Simulation summary

We ran RPBE on P at the Σ3 (111)[1-10] symmetric tilt grain boundary in bcc W (one solute atom per 0.70 nm²) (remark: the same calculation in r2SCAN missed its lab check) and found that its segregation energy from a substitutional site in bulk W (negative if bound) (most stable site) is -2.51 eV.